Calculated properties

Calculations on BaMo2O2(P2O7)2 (P2_1/c) with r2SCAN+U yield a Neel temperature of 0.90 K, a mean field temperature of 2.6 K, a Curie Weiss temperature of -1.6 K, a magnon bandwidth of 1.6 meV and a fastest magnon speed of 1.0 km/s.
Calculations on MnHfF6 (Fm-3m) with r2SCAN+U yield a Neel temperature of 1.9 K, a mean field temperature of 2.7 K, a Curie Weiss temperature of -3.9 K and a magnon bandwidth of 0.34 meV.
Calculations on SrAlRuO6 (P312) with r²SCAN yield a Neel temperature of 33 K, a mean field temperature of 46 K, a Curie Weiss temperature of 4.2 K, a magnon bandwidth of 30 meV, a fastest magnon speed of 8.8 km/s and a slowest magnon speed of 6.0 km/s.
Calculations on La12GeSi5 (Immm) with r²SCAN yield a Neel temperature of 39 K, a mean field temperature of 51 K, a Curie Weiss temperature of -10 K and a magnon bandwidth of 58 meV.
Calculations on Cs2TcBr5Cl (I4mm) with r2SCAN+rVV10 yield a Neel temperature of 7.0 K, a mean field temperature of 18 K, a Curie Weiss temperature of -43 K, a magnon bandwidth of 5.3 meV and a fastest magnon speed of 4.2 km/s.
Calculations on Sr2CoO2Br2 (I4/mmm) with r²SCAN yield a Neel temperature of 163 K, a mean field temperature of 359 K, a Curie Weiss temperature of -306 K, a magnon bandwidth of 69 meV and a fastest magnon speed of 30 km/s.
With r²SCAN, we obtain for R-phase TiNi (P-3) a Neel temperature of 94 K, a mean field temperature of 137 K, a Curie Weiss temperature of 114 K, a magnon bandwidth of 181 meV, a fastest magnon speed of 14 km/s and a slowest magnon speed of 7.9 km/s.
Calculations on the rubidium ruthenium oxide RbRuO4 (I4_1/a) with r²SCAN yield a Neel temperature of 14 K, a mean field temperature of 20 K, a Curie Weiss temperature of -20 K, a magnon bandwidth of 11 meV, a fastest magnon speed of 5.5 km/s and a slowest magnon speed of 3.8 km/s.